Computed values

r2SCAN+rVV10 run on Na2PtTe2 (space group Cmc21), As substituting for Te (5-fold site), 1 in 12 finished: M_tot per cell = 1 μB, largest local spin magnetic moment μ_spin = 0.274 μB
DFT (PBEsol) run on NH4At (space group P-43m), O replacing N, 1 of 8 replaced (remark: doubtful) finished: M_tot per cell = 0.407 μB, largest local spin magnetic moment μ_spin = 0.026 μB
MS2 run on Ca2H3Br (space group P-3m1), neutral native Ca interstitial, supercell of 54 atoms finished: M_tot per cell = 2 μB, largest local spin magnetic moment μ_spin = 0.541 μB
r2SCAN meta-GGA run on Sc2ZnO4 (space group Fd-3m), Pb replacing Sc, 1 of 8 replaced (remark: doubtful) finished: M_tot per cell = 0.250 μB, largest local spin magnetic moment μ_spin = 0.051 μB
r2SCAN meta-GGA run on Ga5AlP2As4 (space group P3m1), Ge replacing P (site 2 of 2), 1 of 8 replaced (remark: doubtful: the moment doesn't fit the electron count, so bands are partly filled on this k-mesh) finished: M_tot per cell = 0.556 μB, largest local spin magnetic moment μ_spin = 0.084 μB
r2SCAN meta-GGA run on Rb2KInF6 (space group I4/m), Pb substituting for In, 1 in 4 finished: M_tot per cell = 1 μB, largest local spin magnetic moment μ_spin = 0.236 μB
r2SCAN meta-GGA run on Fr2AgGaF6 (space group Fm-3m), neutral vacant Fr site, supercell of 30 atoms finished: M_tot per cell = 1 μB, largest local spin magnetic moment μ_spin = 0.238 μB
mBEEF run on Pb3O4 (space group P42/mbc), B substituting for O (site 1 of 2), 1 in 16 finished: M_tot per cell = 0.999 μB, largest local spin magnetic moment μ_spin = 0.235 μB
HLE17 run on MgHf2O5 (space group Cmc21), neutral H in an interstitial position, supercell of 32 atoms finished: M_tot per cell = 1 μB, largest local spin magnetic moment μ_spin = 0.309 μB
DFT-LDA run on In2GaAlP4 (space group Pc), neutral P vacancy (next to 1 Al, 2 Ga and 1 In), 32-atom cell (remark: doubtful) finished: M_tot per cell = 0.000 μB, largest local spin magnetic moment μ_spin = 0.000 μB
PBEsol+U run on anatase TiO2 (space group I41/amd), P substituting for Ti, 1 in 10 (remark: doubtful) finished: M_tot per cell = 0.024 μB, largest local spin magnetic moment μ_spin = 0.006 μB
r2SCAN+D3(BJ) run on Ga6AlAs4Sb3 (space group Cm), neutral Ga-on-As antisite defect (site 1 of 4), supercell of 42 atoms (remark: doubtful: the moment doesn't fit the electron count, so bands are partly filled on this k-mesh) finished: M_tot per cell = 0.629 μB, largest local spin magnetic moment μ_spin = 0.071 μB